Within MACE-MPA-0 (machine-learned potential), Al4PAs3 (space group I-42m, No. 121) is found to have a B0 of 89 GPa.